Computed values

DD-PBE0 on HSE06 geometries run on monoclinic zirconia [P2_1/c], silicon substitutional on zirconium neighboring a carbon substitutional on oxygen (Si_{Zr}–C_{O}), charge -1, spin 1/2, on the O site with 4 Zr at a mean 2.21 Å, about C1 symmetry, nucleus: Zr with 6 O at 2.03 to 2.35 Å and 1 C at 2.35 Å, 2.35 Å from the atom with the most spin (remark: this charge is never the stable one; the isotropic part lacks core polarization) finished: Zr-91 spin-dipolar hyperfine constant A_dip (A∥ = A_iso + 2A_dip) = -3.55 MHz